Calculated properties

When Ni substituting for Ru at the Σ9 (221)[1-10] symmetric tilt grain boundary in CsCl-type RuAl (substituting on the most compressed Ru site, one solute atom per 0.80 nm²) is calculated with r²SCAN (remark: not checked against measurements), the solute binding energy relative to a substitutional site in bulk RuAl, negative if bound is 0.01 eV. When Ni substituting for Ru at the metastable form of the coincidence interface of RuAl(110) with O-terminated α-quartz SiO2(0001) (substituting on the most compressed Ru site, one solute atom per 1.26 nm², matched at 10:6 surface cells, rotated by 0°, SiO2 strained by 1.1% and -1%) is calculated with r²SCAN (remark: not checked against measurements; an idealized interface, with no sites tried inside the SiO2; the partner has distorted; the clean interface may be only metastable; the host has moments that may be an artifact; the interface was relaxed in a higher electronic state), the solute binding energy relative to a substitutional site in bulk RuAl, negative if bound is 0.45 eV.